| crystal | case | theory | remark | initial-state ΔBE(Ga 1s) vs. the Ga mean in the defect-free film [eV] | Ga 1s binding energy shift without final-state effects, relative to the same atom in the absence of the defect [eV] |
|---|---|---|---|---|---|
| a-InGaZnO4 (low density, 5.53 g/cc) | Ga atom (bonded to 4 O; 4.00 Å from the defect) at an O vacancy holding one H (charge +1; as H on metal; the missing O was bonded to 1 Ga and 2 Zn; nearest metals Ga at 1.7 Å, Zn at 2.0 Å, Ga at 3.0 Å, Zn at 3.1 Å and Ga at 3.7 Å) | r²SCAN | not checked against measurements; a learned potential made the glass; without the cell's charged background, about 0.2 eV higher per unit of positive charge; with the core hole its sign may differ | 0.41 | -0.13 |